r2SCAN meta-GGA predicts that Pt5LiAg2 (space group I4/mmm) has a density of states within about 0.2 eV of the Fermi level of 0.578 states/eV per atom.

vdW-DF-C09 gives orthorhombic W2B3 (space group No. 44) a density of states within about 0.2 eV of the Fermi level of 0.265 states/eV per atom.